Ta₄Mo₃ (C2/m) was studied in vdW-DF3-opt1, where its density of states within about 0.2 eV of the Fermi level equals 0.692 states/eV per atom. BaVS₃ (C222₁) was studied in HSE06, where its density of states within about 0.2 eV of the Fermi level equals 0.054 states/eV per atom, its spin polarisation near the Fermi level equals 98.39 % and its largest spin moment on one atom equals 1.175 μB. Within LDA, the (001) surface of TiSiGe (P2/c) (4.2 Å film) is found to have a density of states within about 0.2 eV of the Fermi level of 0.581 states/eV per atom. The (001) facet of Y₂HfP₃ (I4/mmm) (thickness t = 16.3 Å) was studied in HSE03, where its density of states within about 0.2 eV of the Fermi level equals 0.262 states/eV per atom. Within HSE06+D3(BJ), a two-dimensional crystal of Nb₃WSe₈ (Cm) (layer count 2) is found to have a density of states within about 0.2 eV of the Fermi level of 0.362 states/eV per atom. The (001) facet of LaCo₄B₄ (P4₂/n) (thickness t = 5.6 Å) was studied in WC, where its density of states within about 0.2 eV of the Fermi level equals 0.760 states/eV per atom. Within PBEsol, the (101) surface of VNi8 (I4/mmm) (9.4 Å film) is found to have a density of states within about 0.2 eV of the Fermi level of 1.361 states/eV per atom, a spin polarisation near the Fermi level of -39.33 % and a largest spin moment on one atom of 0.340 μB. The (100) surface of CrB-type NbB (Cmcm) (4.9 Å film) was studied in r²SCAN, where its density of states within about 0.2 eV of the Fermi level equals 0.641 states/eV per atom. Within HSE06, SrPdP (P-6m2) is found to have a density of states within about 0.2 eV of the Fermi level of 0.310 states/eV per atom and a mean Fermi velocity of 8.232 10⁵ m/s. PtPd₂Te₃Se₃ (R3) was studied in r2SCAN+D3(BJ), where its density of states within about 0.2 eV of the Fermi level equals 0.407 states/eV per atom. The (10-10) facet of Ta₂CoAl₃ (P6₃/mmc) (thickness t = 13.2 Å) was studied in SG4, where its density of states within about 0.2 eV of the Fermi level equals 0.634 states/eV per atom. Ta₂MoPd (P4/mmm) was studied in r2SCAN-L, where its density of states within about 0.2 eV of the Fermi level equals 0.839 states/eV per atom and its mean Fermi velocity equals 4.137 10⁵ m/s. Within GAM, the (11-20) facet of epsilon-Ni₃N (thickness t = 11.4 Å) is found to have a density of states within about 0.2 eV of the Fermi level of 0.696 states/eV per atom. The (100) surface of Ti5Si (Cmmm) (7.8 Å film) was studied in PBEsol, where its density of states within about 0.2 eV of the Fermi level equals 1.428 states/eV per atom. Within r2SCAN+rVV10+SOC, Cs₂TaF₂Br₄ (C2/m) is found to have a density of states within about 0.2 eV of the Fermi level of 0.503 states/eV per atom. Within vdW-DF-C09, the (100) surface of KAu3Sn3 (Pmmn) (9.3 Å film) (remark: doubtful: the k-mesh, or the interpolation on it, may be too coarse) is found to have a density of states within about 0.2 eV of the Fermi level of 0.306 states/eV per atom. Within MGGAC, the (10-10) facet of BaCu₂Si (P6₃/mmc) (thickness t = 10.7 Å) is found to have a density of states within about 0.2 eV of the Fermi level of 0.335 states/eV per atom. The (001) surface of Hf3TiIn (Cmcm) (8.7 Å film) was studied in HSE06, where its density of states within about 0.2 eV of the Fermi level equals 0.736 states/eV per atom. A slab model of the (100) surface of LaZnGa₃ (ca. 9 Å thick, outermost gallium exchanged for thallium) was studied in MVS (remark: doubtful), where its density of states within about 0.2 eV of the Fermi level equals 0.292 states/eV per atom. The (110) facet of CaLaYAg (P4mm) (thickness t = 7.7 Å) was studied in HSE06, where its density of states within about 0.2 eV of the Fermi level equals 0.820 states/eV per atom. The (110) surface of Ca2Bi3 (C2/m) (12.0 Å film) was studied in SCAN+rVV10, where its density of states within about 0.2 eV of the Fermi level equals 0.499 states/eV per atom. The (100) surface of CuIn5 (I4/mcm) (7.0 Å film) was studied in PBEsol, where its density of states within about 0.2 eV of the Fermi level equals 0.555 states/eV per atom. Within PBEsol, the (110) surface of Ti3AlO (Cmcm) (8.7 Å film) is found to have a density of states within about 0.2 eV of the Fermi level of 0.993 states/eV per atom. Within HSE06, ThCr2Si2-type ErFe₂Ge₂ is found to have a density of states within about 0.2 eV of the Fermi level of 0.242 states/eV per atom, a spin polarisation near the Fermi level of 9.44 % and a largest spin moment on one atom of 2.975 μB.